Within HSE06 (relaxed in HSE06) + transition-state theory with r2SCAN prefactors, single hydrogen atom at an oxygen vacancy site in a-InGaZnO4 (averaged over sites) (remark: a learned potential made the glass; not checked against measurements; in r2SCAN it would probably ionise first at some sites) is found to have an order of magnitude (log10) of the per-second rate of the lowest-barrier hop from H on metal to hydroxyl at 100 °C, charge +1 of -3.5, an order of magnitude (log10) of the per-second rate of the lowest-barrier hop from H on metal to hydroxyl at 250 °C, charge +1 of 1.2 and an order of magnitude (log10) of the per-second rate of the lowest-barrier hop from H on metal to hydroxyl at 400 °C, charge +1 of 3.9.